DFT-r2SCAN gives cubic Pb2FeTaO6 [#225] ([111] axis strained uniaxially by +2%) (remark: not the ground state) a calculated band gap of 1.26 eV.